At the ωB97M-V//r2SCAN+rVV10 level, CF2/a-SiO2 (4.1 F nm⁻²) (coverage 0.69 per nm², intact) (remark: not checked against measurements; one small patch, and a learned potential made the glass; the surface is metastable, as it has a lower form; at best metastable, as a reacted form is lower in r2SCAN+rVV10) shows an energy of adsorption, negative when adsorption is favorable of -0.31 eV.
At the RPBE-D3//r2SCAN+rVV10 level, nitrogen adatom on hydrogen-terminated silicon (100)-(2×1) with one hydrogen atom on each dimer atom (coverage 0.85 per nm²) (remark: not checked against measurements; the gap nearly closes, so it's sensitive to the cell and method; a bond of the surface opens) shows an energy of adsorption, negative when adsorption is favorable of -4.60 eV and an adsorption energy with respect to 1/2 N2(g) of 0.46 eV.
According to HSE06-D3//r2SCAN+rVV10, atomic S adsorbed on hydroxylated monoclinic HfO2(-111), with 2.3 terminal OH and 2.3 bridging OH per nm² (coverage 0.76 per nm²) (remark: not checked against measurements; a bond of the surface opens) has an energy of adsorption, negative when adsorption is favorable of -2.33 eV.
According to rev-vdW-DF2//r2SCAN+rVV10, HI adsorbed on fluorinated α-Al2O3(0001), with 15.3 bridging F per nm² (coverage 0.73 per nm², intact) (remark: not checked against measurements) has an energy of adsorption, negative when adsorption is favorable of -0.14 eV.